{"formula": "NaClF2", "sg": "P3121", "xc": "DFT (r2SCAN)", "formation energy from the elements [eV per atom]": -1.7}
{"formula": "Na4Co3Mn2O10", "sg": "#2", "xc": "r2SCAN+U", "formation energy from the elements [eV per atom]": -1.7}
{"formula": "TlCu4S3", "sg": "#123", "xc": "HSEsol", "formation energy from the elements [eV per atom]": -0.3}
{"formula": "Na2CdGe", "sg": "#194", "xc": "DFT (r2SCAN)", "formation energy from the elements [eV per atom]": -0.2}
{"formula": "Bi2NiCrO6", "sg": "#146", "xc": "r2SCAN+U", "formation energy from the elements [eV per atom]": -1.5}
{"formula": "hypochlorous acid", "sg": "#76", "xc": "r2SCAN+D4", "formation energy from the elements [eV per atom]": -0.4}
{"formula": "SiO(SO4)", "sg": "#97", "xc": "DFT (r2SCAN)", "formation energy from the elements [eV per atom]": -1.9}
{"formula": "NiMn2Cl6", "sg": "#58", "xc": "r2SCAN+U+rVV10", "formation energy from the elements [eV per atom]": -1.4}
{"formula": "K2Sr2Mo3O12", "sg": "#1", "xc": "DFT (r2SCAN)", "formation energy from the elements [eV per atom]": -2.5}
{"formula": "Ce5AsTe2F8", "sg": "#160", "xc": "r2SCAN+U", "formation energy from the elements [eV per atom]": -3.6}
{"formula": "Fe3Cl7", "sg": "#1", "xc": "r2SCAN+U+rVV10", "formation energy from the elements [eV per atom]": -1.1}
{"formula": "CH3SBr", "sg": "#4", "xc": "r2SCAN+D4", "formation energy from the elements [eV per atom]": -0.1}
{"formula": "MnSiF7", "sg": "#4", "xc": "r2SCAN+U+rVV10", "formation energy from the elements [eV per atom]": -3.1}
{"formula": "AgMgF5", "sg": "#15", "xc": "DFT (r2SCAN)", "formation energy from the elements [eV per atom]": -2.3}
{"formula": "Mn3OF4", "sg": "C2/c", "xc": "r2SCAN+U", "formation energy from the elements [eV per atom]": -2.7}
{"formula": "TbMnMoO6", "sg": "C2/m", "xc": "r2SCAN+U", "formation energy from the elements [eV per atom]": -2.4}